DFT results

Q: What does ωB97M-V//ωB97X-D3(BJ) give for the gas-phase dissociative electron attachment e⁻ + ZrCp(NMe2) → ZrCp⁻ + NMe2 (remark: not checked against measurements; spin-contaminated)?
A: The thermochemical reaction threshold ΔE(0 K) is 3.17 eV.

Task: estimate the B2GP-PLYP-D3(BJ)//ωB97X-D3(BJ) result for the gas-phase dissociative electron attachment e⁻ + SiMe3(OAc) → SiMe3 + OAc⁻ (remark: not checked against measurements).
Answer: thermochemical reaction threshold ΔE(0 K) 2.08 eV

Task: estimate the B2GP-PLYP-D3(BJ)//ωB97X-D3(BJ) result for the gas-phase dissociative ionization e⁻ + HfCl3(OtBu) → HfCl3 + OtBu⁺ (rearranged) + 2 e⁻ (remark: not checked against measurements).
Answer: thermochemical reaction threshold ΔE(0 K) 11.51 eV

Q: What does CCSD(T)//ωB97X-D3(BJ) give for the gas-phase dissociative ionization e⁻ + RuS2 → RuS + S⁺ + 2 e⁻ (remark: not checked against measurements; some of this molecule's thresholds have a large triples correction; a ground state's spin is unsure)?
A: The thermochemical reaction threshold ΔE(0 K) is 14.10 eV.

Q: What does CCSD(T)//ωB97X-D3(BJ) give for the gas-phase dissociative ionization e⁻ + YMe3 → YMe2 + CH3⁺ + 2 e⁻ (remark: not checked against measurements)?
A: The thermochemical reaction threshold ΔE(0 K) is 12.63 eV.

Q: What does ωB97M-V//ωB97X-D3(BJ) give for the gas-phase ion-pair formation e⁻ + GaMe2(NMe3) → GaMe2⁻ + NMe3⁺ + e⁻ (remark: not checked against measurements)?
A: The thermochemical reaction threshold ΔE(0 K) is 7.47 eV.

Q: What does PBE0-D3(BJ)//ωB97X-D3(BJ) give for the gas-phase dissociative ionization e⁻ + Hf(SiMe3)Cl3 → Hf(SiMe3)Cl2 + Cl⁺ + 2 e⁻ (remark: not checked against measurements)?
A: The thermochemical reaction threshold ΔE(0 K) is 18.47 eV.

Q: What does r²SCAN-D4//ωB97X-D3(BJ) give for the gas-phase dissociative electron attachment e⁻ + CoCl(tmeda) → Co(tmeda) + Cl⁻ (tmeda: tetramethylethylenediamine) (remark: not checked against measurements; a ground state's spin is unsure)?
A: The thermochemical reaction threshold ΔE(0 K) is 1.55 eV.

Q: What does B2GP-PLYP-D3(BJ)//ωB97X-D3(BJ) give for the gas-phase dissociative electron attachment e⁻ + SnH2Et2 → SnH2Et⁻ + C2H5 (remark: not checked against measurements)?
A: The thermochemical reaction threshold ΔE(0 K) is 0.99 eV.

Q: What does ωB97M-V//ωB97X-D3(BJ) give for the gas-phase dissociative ionization e⁻ + LaCl3(OMe2) → LaCl2(OMe2) + Cl⁺ + 2 e⁻ (remark: not checked against measurements)?
A: The thermochemical reaction threshold ΔE(0 K) is 18.63 eV.

Q: What does CCSD(T)//ωB97X-D3(BJ) give for the gas-phase dissociative electron attachment e⁻ + Co(allyl)(CO) → Co(CO) + allyl⁻ (remark: not checked against measurements)?
A: The thermochemical reaction threshold ΔE(0 K) is 2.38 eV.

Q: What does B2GP-PLYP-D3(BJ)//ωB97X-D3(BJ) give for the ionizing electron–MoOCl(OH) collision producing MoOCl + OH⁺ + 2e in the gas phase (remark: not checked against measurements)?
A: The thermochemical reaction threshold ΔE(0 K) is 17.52 eV.

Q: What does ωB97M-V//ωB97X-D3(BJ) give for the reaction C2F5CH=CH2(g) + e⁻ → CH2CHCF2CF2⁺(g) + F(g) + 2e⁻ (parent molecule: 3,3,4,4,4-pentafluoro-1-butene)?
A: The thermochemical reaction threshold ΔE(0 K) is 13.64 eV.

Q: What does B2GP-PLYP-D3(BJ)//ωB97X-D3(BJ) give for the gas-phase ion-pair formation e⁻ + IrCp(CO)2 → Ir(CO)2⁻ + Cp⁺ + e⁻ (remark: not checked against measurements)?
A: The thermochemical reaction threshold ΔE(0 K) is 10.20 eV.

Q: What does r²SCAN-D4//ωB97X-D3(BJ) give for dissociative electron attachment to gas-phase SbH yielding H⁻ and Sb (remark: not checked against measurements)?
A: The thermochemical reaction threshold ΔE(0 K) is 1.85 eV.

Q: What does PBE0-D3(BJ)//ωB97X-D3(BJ) give for the gas-phase dissociative ionization e⁻ + AlMe2(SiCl3) → AlMe2⁺ + SiCl3 + 2 e⁻ (remark: not checked against measurements)?
A: The thermochemical reaction threshold ΔE(0 K) is 9.27 eV.

Q: What does r²SCAN-D4//ωB97X-D3(BJ) give for the reaction TaOCl3(g) + e⁻ → TaCl3(g) + O⁻(g) (remark: not checked against measurements; a ground state's spin is unsure)?
A: The thermochemical reaction threshold ΔE(0 K) is 6.77 eV.

Task: estimate the ωB97M-V//ωB97X-D3(BJ) result for F-atom loss on electron ionization of gaseous ReF2 (products: ReF⁺ + F + 2 e⁻) (remark: not checked against measurements).
Answer: thermochemical reaction threshold ΔE(0 K) 13.55 eV

Task: estimate the r²SCAN-D4//ωB97X-D3(BJ) result for the reaction GaO2(g) + e⁻ → GaO(g) + O⁻(g) (remark: not checked against measurements).
Answer: thermochemical reaction threshold ΔE(0 K) 1.87 eV

Q: What does r²SCAN-D4//ωB97X-D3(BJ) give for the gas-phase dissociative electron attachment e⁻ + TaCl4(NEtMe) → TaCl3(NEtMe)⁻ + Cl (remark: not checked against measurements; a ground state's spin is unsure)?
A: The thermochemical reaction threshold ΔE(0 K) is 2.90 eV.

Task: estimate the ωB97M-V//ωB97X-D3(BJ) result for the gas-phase dissociative electron attachment e⁻ + MeCp → C6H6⁻ (SMILES CC1=CC=C[C]1) + H (parent molecule: methylcyclopentadienyl radical) (remark: not checked against measurements).
Answer: thermochemical reaction threshold ΔE(0 K) 3.27 eV

Task: estimate the ωB97M-V//ωB97X-D3(BJ) result for the gas-phase dissociative electron attachment e⁻ + Sn(CH2tBu)Cl3 → Sn(CH2tBu)Cl2 + Cl⁻ (remark: not checked against measurements).
Answer: thermochemical reaction threshold ΔE(0 K) 0.19 eV

Q: What does B2GP-PLYP-D3(BJ)//ωB97X-D3(BJ) give for the polar dissociation of an isolated GaHCl2 molecule to GaHCl⁺ and Cl⁻ by electron impact (remark: not checked against measurements)?
A: The thermochemical reaction threshold ΔE(0 K) is 8.30 eV.

Task: estimate the ωB97M-V//ωB97X-D3(BJ) result for the gas-phase dissociative electron attachment e⁻ + GaH(NMe2)2 → GaH(NMe2) + NMe2⁻ (remark: not checked against measurements).
Answer: thermochemical reaction threshold ΔE(0 K) 2.72 eV

Q: What does r²SCAN-D4//ωB97X-D3(BJ) give for the gas-phase dissociative electron attachment e⁻ + MoBr2(CO)3 → MoBr(CO)3⁻ + Br (remark: not checked against measurements; a ground state's spin is unsure)?
A: The thermochemical reaction threshold ΔE(0 K) is -0.91 eV.

Q: What does ωB97M-V//ωB97X-D3(BJ) give for dissociative electron attachment to gas-phase IrH yielding H⁻ and Ir (remark: not checked against measurements; includes a large, rough spin-orbit shift)?
A: The thermochemical reaction threshold ΔE(0 K) is 2.27 eV.

Q: What does ωB97M-V//ωB97X-D3(BJ) give for the gas-phase dissociative ionization e⁻ + HfMe2 → HfMe + CH3⁺ + 2 e⁻ (remark: not checked against measurements; the spin-orbit correction may lower a closed shell slightly too much)?
A: The thermochemical reaction threshold ΔE(0 K) is 12.76 eV.

Task: estimate the CCSD(T)//ωB97X-D3(BJ) result for the gas-phase dissociative electron attachment e⁻ + FeCl2(CO) → FeCl(CO) + Cl⁻ (remark: not checked against measurements).
Answer: thermochemical reaction threshold ΔE(0 K) 0.12 eV

Q: What does B2GP-PLYP-D3(BJ)//ωB97X-D3(BJ) give for the gas-phase ion-pair formation e⁻ + Rh(C5Me5)(CO)2 → Rh(CO)2⁻ + C5Me5⁺ + e⁻ (remark: not checked against measurements)?
A: The thermochemical reaction threshold ΔE(0 K) is 8.37 eV.

Q: What does CCSD(T)//ωB97X-D3(BJ) give for dissociative electron attachment to gas-phase CoCl yielding Cl⁻ and Co (remark: not checked against measurements; spin-contaminated)?
A: The thermochemical reaction threshold ΔE(0 K) is 0.42 eV.

Q: What does B2GP-PLYP-D3(BJ)//ωB97X-D3(BJ) give for the gas-phase dissociative electron attachment e⁻ + Hf(MeCp)Me(OMe) → HfMe(OMe) + MeCp⁻ (remark: not checked against measurements)?
A: The thermochemical reaction threshold ΔE(0 K) is 2.87 eV.

Q: What does ωB97M-V//ωB97X-D3(BJ) give for the gas-phase dissociative electron attachment e⁻ + V(O)Me2 → V(O)Me + CH3⁻ (remark: not checked against measurements)?
A: The thermochemical reaction threshold ΔE(0 K) is 2.39 eV.